Computed values

DFT-PBEsol gives the (100) face of FeCoPtNi (space group I-4m2, No. 119) (3.7 Å film) a surface energy of 2.61 J/m2.

DFT (LDA) predicts that Nb incorporated on the Sc sublattice (13-fold site) in Sc3CoAu2 (space group P4/mmm, No. 123) (1 in 12) has a density of states within about 0.4 eV of the Fermi level of 0.900 states/eV per atom and a largest spin moment on one atom of 0.001 μB.

DFT-PBEsol gives Lu substituting for Sc in ScNi2Cu4 (space group I4/mmm) (1 in 4) a density of states within about 0.4 eV of the Fermi level of 0.669 states/eV per atom.

DFT-HSE06 gives the (110) surface of CdZnS2 (space group Pmc21) (6.8 Å film) an electron affinity of 3.64 eV.

r2SCAN+SOC gives the (11-20) face of Pt2CuZn (space group R-3m, No. 166) (8.3 Å film) a density of states within about 0.2 eV of the Fermi level of 0.521 states/eV per atom.

DFT-r2SCAN predicts that the (100) face of Co3Pt (space group I4/mmm, No. 139) (9.0 Å film) has a work function of 4.64 eV.

BEEF-vdW predicts that the (11-20) face of InGa3N2Sb2 (space group R3m, No. 160) (9.5 Å film) (remark: doubtful: it includes the strain energy of another functional's geometry) has a surface energy of -0.09 J/m2.

PBEsol+D3(BJ) gives Ga incorporated on the In sublattice (site 1 of 4) in a sheet of In4Se3S (6.25% Ga) an electron affinity of 4.53 eV.